Calculated properties

According to PBEsol+DMFT, NiPtCo2 [Pmma] (at 8 GPa) has a largest lasting moment of a d shell in the paramagnet of 0.842 μB, a largest instantaneous moment of a d shell of 1.641 μB and a mass enhancement of the quasiparticles of 2.134.